First-principles data

Calculations on a Zn atom (bonded to 3 O and 1 H; to 4 O without the defect; 1.85 Å from the defect) at an O vacancy holding one H (charge +1; as H on metal; the missing O was bonded to 2 Ga and 1 Zn; nearest metals Ga at 1.8 Å, Zn at 2.0 Å, Ga at 2.8 Å, Zn at 3.2 Å and In at 3.3 Å) in InGaZnO₄ (amorphous) with DFT (r2SCAN) (remark: not checked against measurements; a learned potential made the glass; without the cell's charged background, about 0.2 eV higher per unit of positive charge; with the core hole its sign may differ) yield a ΔE_B(Zn 1s, initial state) with respect to the pristine-film Zn average of 1.04 eV and a Zn 1s binding energy shift without final-state effects, relative to the same atom in the absence of the defect of 0.99 eV.